Computed values

Calculations on BaZnCO3F2 (P63/m) with r2SCAN+D4 yield an E_f of -2.61 eV per atom.
Calculations on HgMgTe₄Zn₂ (Cm, #8) with BEEF-vdW yield an E_f of -0.45 eV per atom.